When Ga5Si (R-3m) is calculated with DFT-r2SCAN, the magnetic moment is 0.00 μB per atom.
We ran DFT-r2SCAN on Ag2NbO3 (P-1) and found that its volume is 14.6 Å³ per atom.